DFT results

| formula | space group | case | theory | remark | result |
|---|---|---|---|---|---|
| monoclinic gallium sesquioxide | - | point defect P_O, 4-coordinate O site, mean O–Ga bond length 2.01 Å, spin-only moments 1 μB (charge +4) and 0 μB (charge +3) | HISS + one-dimensional multiphonon theory with HSE06 coupling | it has rearranged away from the named sites; one charge is never the lowest (negative U); the same atoms are lower as another defect; an unsure charge correction; one vibration describes it poorly; other routes probably dominate; such values missed their lab check badly, and real capture can be far faster | direct multiphonon capture cross-section at 300 K (electron capture at charge +4) 3.5e-20 cm² |
| Ti₃SiC₂ (titanium carbosilicide) | P6₃/mmc | lithium diffusion by exchange with a vacancy, Si-site substitutional–vacancy pair, vacancy also on the Si site | PBEsol on r²SCAN geometries | not checked against measurements; activation energies built on it missed their lab check | migration barrier (within the (001) plane) 0.89 eV; top of the highest hop in which the guest moves (above the lowest guest-vacancy pair) 0.82 eV |
| zinc-blende ZnS | F-43m | point defect Ta_Zn | r²SCAN with HSE06 band edges | - | zero phonon line (electron capture at charge +2) 2.14 eV; relaxation energy (electron capture at charge +2) 0.34 eV; mean phonon energy (electron capture at charge +2) 35 meV; lower bound on the Huang Rhys factor (electron capture at charge +2) 9.6; classical barrier to nonradiative capture (electron capture at charge +2) 2.38 eV; emission width at 300 K (electron capture at charge +2) 0.33 eV |
| amorphous In-Ga-Zn-O (In:Ga:Zn = 1:2:1) | - | O atom (bonded to 1 In and 2 Ga; 3.88 Å from the defect) at interstitial H (charge -1; as H on metal; nearest metals Zn at 1.6 Å, Zn at 1.8 Å, Zn at 2.9 Å, In at 3.3 Å and Ga at 3.5 Å) | DFT-r2SCAN | such values missed their lab check; a learned potential made the glass; usually not the lowest form at this charge; includes a lasting rearrangement of the glass | quadrupole coupling C_Q of ¹⁷O 4.86 MHz; field-gradient asymmetry η 0.38 |
| Si_2Ge≡Ge• dangling bond with added F, near the SiO₂/relaxed Si₀.₅Ge₀.₅(001) interface | - | at a depth of 0.5 Å in the Si₀.₅Ge₀.₅ from interface 2 | TASK | one site in one model; one charge is only metastable; a lower structure may be missing; the same calculation in HSE06 missed its lab check | transition level above valence band of Si0.5Ge0.5 (+2/0) -1.49 eV |
| m-zirconium(IV) oxide | - | Ga_Zr–Nb_Zr complex, charge 0, atom: Ga with 6 O at 1.92 to 2.21 Å, part of the defect | DFT-r2SCAN | - | Bader charge of Ga (ground state) 1.99 e |
| the product complex of the gas-phase abstraction Rh(C2H4)2(acac) + O → Rh(CH3C(O)CHC(CH2)O)(C2H4)2 + OH | - | triplet; acac: acetylacetonate | r²SCAN-D4//ωB97X-D3(BJ) | not checked against measurements | enthalpy at 298 K relative to the separated reactants -197.4 kJ/mol |
| 4H-SiC | P63mc | Al on Si's site next to Al on Si's site, 4H polytype, charge -1, spin 1/2, on the hexagonal site of Si and the hexagonal site of Si, about Cs symmetry, nucleus: C with 4 Si at 1.88 to 1.89 Å, 3.0 Å from the atom with the most spin, mean of 2 alike | DFT-HSE06 | - | principal ¹³C hyperfine value (smallest in size) -0.76 MHz; principal ¹³C hyperfine value (middle in size) -1.35 MHz; principal ¹³C hyperfine value (largest in size) 6.15 MHz; core-polarization part of the isotropic ¹³C hyperfine coupling -2.61 MHz |
| HCOOH* → CHOH* + O* on Ru(10-15) precovered with 1.2 dmbd nm⁻² | - | 1.69 nm² cell, dmbd: 2,3-dimethylbutadiene | r²SCAN+rVV10//rev-vdW-DF2 | not checked against measurements; an adsorbed state may be short-lived | reaction energy (each species adsorbed separately) -0.77 eV |
| oxygen vacancy (V_O) in amorphous indium gallium zinc oxide with In:Ga:Zn = 4:1:1 | - | Fermi level at the conduction band edge, relative to ½O₂ | HISS | a learned potential made the glass; not checked against measurements | standard deviation over samples of the formation energy at the most stable site (charge +2) 0.43 eV |
| Cl on O's site in amorphous In-Ga-Zn oxide (In:Ga:Zn = 10:1:1) | - | at an O site originally bonded to Ga at 1.86 Å, Ga at 1.87 Å, Zn at 1.97 Å, Fermi level at the conduction band minimum, against ½Cl2 and ½O2 | DFT-HSE06 | a learned potential made the glass; not checked against measurements; one site in one model | formation energy (charge +1) 0.65 eV |
| breaking of the Si-O bond in a cluster model of SiO₂, SiF₃-OSi(OH)₃, on reaction with H₃PO₄ in the aqueous phase | - | 4 added explicit waters, c(etchant) = 1 mol/L, along the associative path | ωB97M-V/C-PCM//B3LYP-D4 | this method missed its lab check; the vibrations don't confirm a saddle | Gibbs energy of the fifth transition state relative to the separated reactants (Si-O breaks, 25 °C) 52.7 kJ/mol |
| amorphous In-Zn-O with In:Zn = 1:5 | - | Zn atom (with a share of the trapped electrons; neighbours O at 2.00, 2.08 and 2.18 Å; nearest metal Zn at 2.53 Å; 1.83 Å from the defect) at an O vacancy holding one H (charge -1; as H on metal; the missing O was bonded to 4 Zn; nearest metals Zn at 1.7 Å, Zn at 1.8 Å, Zn at 1.9 Å, Zn at 2.1 Å and Zn at 3.2 Å) | DFT-r2SCAN | such values missed their lab check; a learned potential made the glass; it may ionize in a larger cell; metals trap two of the electrons, and in HSE06 such forms are almost never as stable as charge +1; the sign means little, as η is near 1 | quadrupole coupling C_Q of ⁶⁷Zn -14.6 MHz; field-gradient asymmetry η 0.90 |
| the reaction HfH(cyclo[CCHCHCHCH])Cp(NH)Cl* → HfHCp(NH)Cl* + cyclo[CCHCHCHCH]* on Hf/N-terminated HfN(100) | - | - | optB88-vdW//rev-vdW-DF2 | the same calculation in rev-vdW-DF2 missed its lab check; the saddle has no imaginary mode on a rigid slab | activation barrier from the adsorbed reactant 1.72 eV |
| bare CoO(100) | - | reaction Co(CF3COO)2* + 2 H* (on O) → Co vacancy holding 2 H + Co(CF3COO)2(g) at a top Co atom (originally bonded to 5 O), 1.42 nm² cell | RPBE//r²SCAN+rVV10 | not checked against measurements; a structure isn't fully relaxed; includes a rearrangement of the surface; its electronic state is in doubt | desorption energy of the etch product 1.28 eV |
| perovskite SrZrO3 with 1 Y for Zr and 1 Ta for Zr in 8 formula units | - | lowest arrangement found, stress-free, space group P-1, pseudocubic axes a ≤ b ≤ c | DFT (LDA) | not checked against measurements | lattice constant a 4.051 Å; lattice constant b 4.063 Å; lattice constant c 4.069 Å; volume per formula unit 66.96 Å³; mean bond angle at the anions that join octahedra 153.6 degrees; largest deviation of a cell angle from 90° 0.7 degrees |
| amorphous In-Ga-O with In:Ga = 1:1 | - | O atom (bonded to 3 In and 1 Ga; 3.07 Å from the defect) at an O vacancy holding one H (charge -1; as H on metal; the missing O was bonded to 2 In and 2 Ga; nearest metals Ga at 1.9 Å, In at 2.1 Å, In at 2.2 Å, Ga at 2.3 Å and Ga at 3.6 Å) | HSE06 on r²SCAN geometries | such values missed their lab check; a learned potential made the glass; metals trap two of the electrons, and in HSE06 such forms are almost never as stable as charge +1; the sign means little, as η is near 1 | quadrupole coupling C_Q of ¹⁷O 2.08 MHz |
| AlN (aluminium nitride) | - | point defect Sn_Al, charge 0, spin 1/2, about Cs symmetry, nucleus: Al with 4 N at 1.88 to 1.91 Å, 3.0 Å from the atom with the most spin, mean of 2 alike | PBEsol on HSE06 geometries | this charge is never the stable one; the isotropic part lacks core polarization | isotropic ²⁷Al hyperfine coupling a -6.24 MHz; axial ²⁷Al hyperfine coupling b (A∥ = a + 2b) 1.02 MHz |
| pristine Co(0001) | - | Cl atom (bonded to 3 Co of the surface) of reacted WOCl4 (split into Cl3OW (on Co) and Cl (on Co)), areal coverage of 1.19 per square nanometer | RPBE ΔSCF on r²SCAN+rVV10 geometries | its lab check passed, but had no case like this; other products may be lower | core-level Cl 2p3/2 binding energy (from the Fermi level, calibrated to one measured line) 198.65 eV |
| F-covered amorphous Al₂O₃ (7.2 F atoms/nm²) | - | ligand transfer F* + SiBr4 → Br* + SiFBr3, which hands Br to a top Al atom (originally bonded to 2 O and 2 F), in-plane supercell area: 1.11 nm2 | rev-vdW-DF2//r²SCAN+rVV10 | not checked against measurements; one patch of a glass that a learned potential made; the surface is metastable, as it has a lower form | adsorption energy before reaction (negative if bound) -0.56 eV; reaction energy (from the separated reactants to the separated products) -0.22 eV; reaction energy (from the separated reactants to the adsorbed products, before desorption) -0.54 eV; desorption energy of the gaseous product 0.32 eV |
| NiAl (nickel monoaluminide) | Pm-3m | vanadium diffusion by exchange with a vacancy, Al-site substitutional–vacancy pair, vacancy also on the Al site | DFT-r2SCAN | not checked against measurements; in the lowest pair an atom of Ni has filled the Al vacancy and left its own site empty | solute-vacancy binding energy (positive if they attract) 0.13 eV |
| Al4Sb3As | P-43m | interstitial Si, an ordered alloy, with the pure elements as reservoirs | DFT-HSE06 | a lower state may be missing; not checked against measurements | formation energy with Fermi level in mid gap 2.66 eV; most stable charge with Fermi level in mid gap 2 e; formation energy with Fermi level at valence band top (charge +2) 1.24 eV; formation energy with Fermi level at valence band top (charge 0) 3.26 eV; formation energy with Fermi level at valence band top (charge -2) 6.03 eV |
| surface step chd* → cyclo[CH₂CHCHCHCHCH]* + H* on the Rh(111) surface carrying 7.9 preadsorbed CO per nm² | - | 1.01 nm² cell, chd: 1,3-cyclohexadiene | rev-vdW-DF2 | this method missed its lab check on clean surfaces' barriers; any barrier to entering the layer is left out | energy of the transition state relative to the gas-phase reactant -1.53 eV |
| amorphous In-Ga-O with In:Ga = 1:2 | - | Ga atom (bonded to 5 O at 1.83 to 2.21 Å), melt-quench model no. 8, without defects | DFT-r2SCAN | such values missed their lab check; a learned potential made the glass | quadrupole coupling C_Q of ⁷¹Ga 19.1 MHz; field-gradient asymmetry η 0.49 |